Calculated properties

polar Pca2₁ phase of HfO₂ with 6.25 cat.% In and compensating vacancies on 1.56% of O sites, stress-free, one quasi-random Hf30In2O63 cell by r²SCAN+rVV10 -> Q_Bader(In), mean 2.01 e, Q_Bader(Hf), mean 2.73 e, Q_Bader(O), mean -1.36 e